HSE06 run on SiSe₂ (Ibam), neutral selenium-on-silicon antisite defect, 36-atom cell finished: calculated width of the largest electronic gap close to E_F = 1.882 eV, calculated HOMO-LUMO energy gap ΔE_HL = 1.882 eV [measured: undoped SiSe2 (phase not stated): band gap = 2.4 eV]
r2SCAN run on YAgTe₂(100) surface (P4̄2₁m), 10.4 Å film finished: VBM depth below vacuum = 5.44 eV
AM05 run on PtNiSi2 (Pmn21), under -3.6% of biaxial strain in the (010) plane (on the ordered crystal's own axes) finished: near-Fermi-level density of states (DOS, window half-width ≈ 0.4 eV) = 0.289 states/eV per atom
PBE run on CsRbSnF₆ (P3m1) (remark: doubtful) finished: hole conductivity effective mass (directional harmonic mean) = 8.281 m₀
HSE06 run on Mg₃Zn₂CdO₆ (P31m) finished: calculated width of the largest electronic gap close to E_F = 2.974 eV, calculated HOMO-LUMO energy gap ΔE_HL = 2.974 eV
LDA run on FeSi-type RuSi, neutral silicon-on-ruthenium antisite defect, 32-atom cell finished: calculated HOMO-LUMO energy gap ΔE_HL = 0.000 eV
HSE06@PBE run on gamma-Y₂Si₂O₇ (P2₁/c) finished: calculated minimum direct band gap = 6.880 eV
PBE run on SnGeSiN₄ (Pm), gallium substitutional on tin (site 1 of 2), 1 in 4 (remark: doubtful) finished: net spin magnetisation per cell = 0.217 μB, largest atomic spin magnetic moment = 0.122 μB
r²SCAN+D3(BJ) run on ZrPtS₂Se₂ (P3m1), neutral selenium-site vacancy (next to 3 Pt), 24-atom cell, from the pure elements finished: formation energy = 2.39 eV
r²SCAN+rVV10 run on ullmannite-type PdSbS(001) surface (P2₁3), 9.4 Å film (remark: doubtful: it includes the strain energy of another functional's geometry) finished: surface energy = 0.72 J m-2
mBJ run on ordered Mg₀.₅Zn₀.₅Sn₀.₅Si₀.₅O₃ (R3) finished: calculated band gap E_g = 4.69 eV
PBEsol run on NbO₂ (C2/m) finished: lattice parameter a = 13.13 Å, b-axis length = 3.870 Å, c = 6.754 Å, crystal density = 5.187 g/cc, mean nearest-neighbour (NN) spacing = 1.927 Å, conventional-cell β = 111.2 deg [measured: NbO2 (I41/a): density = 5.9 g/cm³ (X-ray)]
PBE run on α-WB (I41/amd), P substituting for B, 25% P finished: lattice parameter a = 3.105 Å, c = 19.68 Å, avg. dopant–NN distance (2 neighbors) = 2.487 Å, change in average atomic volume = 12.84 %
LDA run on 3C-SiC (F4̄3m) finished: calculated width of the largest electronic gap close to E_F = 1.318 eV, calculated HOMO-LUMO energy gap ΔE_HL = 1.318 eV [measured: band gap = 2.36 eV (3C, approximate)]
SevenNet-0 (machine-learned potential) run on Si₂GeO₆ (C2) finished: mixing energy relative to SiO₂ and GeO₂ in the P3221 structure = 12.70 meV atom⁻¹
PET-MAD-S 1.6+D3(BJ) (machine-learned potential) run on CsRb₄Ca₂As₃ (I4/mmm) finished: bulk elastic modulus = 23 GPa